Simulation summary

Sn₃Ba₂O₈ (space group C2/m) by rigid-ion Morse (force field) => V/N 16.4 Å^3/atom
Zn₄Cu₂Fe (space group I4/mmm) by PBEsol => net spin moment 0.30 μB per atom
Ni₂Ir₃ (space group C2/m) by PBEsol => K_0 327 GPa
Mn3FeNi2 (space group P4/mmm) by PBEsol (remark: doubtful: it relaxed to a cell whose proportions differ from the given one's by over 8%; without LO-TO splitting) => maximum zone-center phonon frequency (no LO-TO splitting) 291 cm-1
ZrSnS2Se2 (space group Imm2) by PBEsol => K_0 34 GPa
Ru₂VTa (space group P4/mmm) by HSE12s => computed electronic band gap 0.00 eV
Ga₇As₅Sb₂ (space group I4̄m2) by PET-OMat-S (machine-learned potential) => Hill shear modulus 34.49 GPa, isotropic Young's modulus in the Voigt–Reuss–Hill (VRH) scheme 85.48 GPa, C11 106.3 GPa, C12 19.58 GPa, C13 38.65 GPa, C33 85.07 GPa
BeZnTeS (space group Cm) by PBEsol => hole effective mass m_h* harmonically averaged over directions 0.311 m_e, Hill shear modulus 37.22 GPa, isotropic Young's modulus in the Voigt–Reuss–Hill (VRH) scheme 94.32 GPa, Γ-point frequency of the computational cell's topmost phonon branch 536.6 cm-1, enthalpy of mixing ΔH_mix from the Cm end members BeZnS₂ and BeZnTe₂ 56.39 meV/atom, ν_H 0.267
NaBO₂ (space group C2/c) by rVV10 => K_0 49 GPa
ordered KAuSe₀.₇₅S₀.₂₅ (space group Pm) by PET-MAD-S 1.6 (machine-learned potential) => K_0 12 GPa
Al₂Cs₂As₂S (space group C2/m) by PET-OMAD-S (machine-learned potential) => K_0 26 GPa
ordered Ru₂Ge₀.₅Si₀.₅ (space group P4/mmm) by r²SCAN-L => E_f 0.07 eV atom⁻¹